First-principles data

| crystal | space group | system | functional | remark | result | experiment |
|---|---|---|---|---|---|---|
| SnGeSi₄N₈ | Pm | - | PET-OMat-S (machine-learned potential) | - | arithmetic mean of the Voigt and Reuss shear moduli 82.70 GPa; isotropic Young's modulus in the Voigt–Reuss–Hill (VRH) scheme 216.0 GPa | - |
| CaPbTe2 | - | (11-20) film, about 9 Å thick ({110} on the underlying cubic axes) | DFT (PBE) | - | ionization energy 4.68 eV | - |
| RhPb₂ (101) surface | I4/mcm | film thickness 8.8 Å | optB88-vdW | - | calculated Eg 0.00 eV | bulk RhPb2 (C16, I4/mcm): band gap 0 eV (a metal, no gap) |
| InGa3Se2S2 | Pm | sheet, 2 layers | HSE06@PBE | - | calculated Eg 2.32 eV | - |
| TaMo | - | slab cut parallel to the (010) plane, roughly 9 Å in thickness, a {110} face of the cubic parent, outermost tantalum substituted with tungsten | DFT-LDA | - | DOS within ~0.2 eV of EF 0.762 states/eV per atom | - |
| orthorhombic platinum monosilicide (001) surface | Pnma | film thickness 5.9 Å | rev-vdW-DF2 | - | work function 4.90 eV | PtSi (Pnma): work function 5.4 eV (approximate mid-value of reported values) |
| CrTiCN | R3m | tungsten replacing titanium, 25% W doping, +2% biaxial strain in the (0001) plane | PW91 | not the ground state | net spin magnetization integrated over the cell 7.662 μ_B; largest local spin magnetic moment μ_spin 1.959 μ_B | - |
| ordered Zr₀.₅Ti₀.₅N | P4/mmm | - | DFT (PBEsol) | - | a 3.115 Å; lattice parameter c 4.395 Å; crystallographic density Dx 6.505 g/cc; average nearest-neighbor distance 2.198 Å; minimum atomic pair distance r_min 2.198 Å | - |
| ZrPtSi | F-43m | (110) surface, 4.3 Å film | DFT-LDA | doubtful: it includes the strain energy of another functional's geometry | E_surf 2.18 J/m² | - |
| SnO2 | P3221 | (0001) surface, 10.4 Å film | DFT (PBEsol) | - | E_surf 0.58 J/m² | - |
| Ta₂NbC₃ (001) surface | Immm | film thickness 4.7 Å | DFT (PBEsol) | - | average nearest-neighbor distance 2.168 Å; height difference between the highest and lowest nuclei in the film 3.175 Å; minimum atomic pair distance r_min 2.112 Å | - |
| Mg₂SnSiN₄ (100) surface | I4̄ | film thickness 11.8 Å | TPSS | - | ionization energy 5.18 eV | - |